With DFT-HSE06, we obtain for Cl_As in cubic gallium monoarsenide (charge +1, spin 1/2, about C3v symmetry, nucleus: Ga with 3 As at 2.45 to 2.46 Å, with the most spin) (remark: this charge is never the stable one) a site spin magnetisation (Voronoi-cell integration) of 0.422 electrons, a s-orbital spin population in the atom's PAW sphere of 0.141 electrons, an atomic p spin population ρp (PAW sphere) of 0.195 electrons and a Nd↑ − Nd↓ in the atom's PAW sphere of -0.002 electrons.
Calculations on interstitial O at the coherent twin boundary on (112) in columbium (space group Im-3m) (after a lateral shift from the ideal structure) with DFT-r2SCAN (remark: not checked against measurements; may be too low, as whole planes slid; may not be converged with the cell's size) yield a segregation energy for the most stable site in the planar fault, with negative values meaning binding of 0.158 eV.
Calculations on a surface Al atom (bonded to 3 N, and to N of the adsorbate; level with the adsorbate-free surface's top heavy atom) beside intact adsorbed HNMe2 on clean AlN(10-10) surface (adsorbed at an areal density of 1.08/nm²) with HSE06 ΔSCF on r2SCAN+rVV10 geometries (remark: its lab check passed, but had no case like this) yield an Al 2p3/2 CLS relative to the substrate component of 0.27 eV.
With r2SCAN molecular dynamics, we obtain for the recoil ejection of Cl from the surface of Si(100)-(2×1), with one H on each dimer atom, then modified (added HCl: 2.5 per nm²) (kick along the outward normal to the Cl atom, which has 1 Cl-Si bond to the surface and is outermost, 1.18 nm² cell at 0 K, one trajectory after a recoil of 4.792 eV) a displacement of Cl along the outward surface normal after 10.2 fs of 0.51 Å, a displacement of Cl along the outward surface normal after 22.09 fs of 1.04 Å, a displacement of Cl along the outward surface normal after 35.26 fs of 1.51 Å, a displacement of Cl along the outward surface normal after 57.26 fs of 2.03 Å, a displacement of Cl along the outward surface normal after 118.86 fs of 2.52 Å and a displacement of Cl along the outward surface normal after 190.52 fs of 3.02 Å.
Calculations on the gas-phase reaction MoF5 → MoF4 + F with a collision-limit estimate on CCSD(T)//PBE0-D3(BJ) with Lindemann falloff (remark: not checked against measurements) yield a log10(k_max / s⁻¹) at 300 °C in 100 Pa N2, with k_max an upper bound on the rate constant of -17.9.
Calculations on CsCl-structured NiAl(110) dosed with 7.5 H atoms per nm² at random positions and annealed (2-sample average, 93 Å² lateral cell) with r2SCAN + Boltzmann transport (remark: this method missed its lab check on pure metals; the samples are probably one ordered structure) yield a fraction of drift momentum lost in surface scattering, 1 - p (0 if specular) of 0.783, a direction-averaged (ρ − ρ_bulk)·d per surface of a thick film of 10.85 μΩ cm nm, a surface-scattering contribution to the resistivity–thickness product per surface, thick-film limit, current along [001] of 8.05 μΩ cm nm and a surface-scattering contribution to the resistivity–thickness product per surface, thick-film limit, current along [1-10] of 13.65 μΩ cm nm.
With scalar-relativistic r2SCAN, we obtain for the isolated neutral Kr–Cd diatomic system (lowest electronic state found, unrestricted calculation) a net number of unpaired electrons at 3.5 Å of 0.00.
Calculations on SiF4 adsorbed on Si-terminated IrSi(011) (axes b < a < c) with detailed balance with unit sticking on optB88-vdW//rev-vdW-DF2 (remark: the same calculation in rev-vdW-DF2 missed its lab check on binding energies) yield a log10(kd/s⁻¹) for desorption at 200 °C of 12.0, a log10(kd/s⁻¹) for desorption at 300 °C of 12.4 and a log10(kd/s⁻¹) for desorption at 400 °C of 12.6.